Computed values

SbSe [C2/m, #12], two-dimensional structure, N = 3 layers | HSE06+D3(BJ) (remark: doubtful) | conduction band minimum below the vacuum level 4.7 eV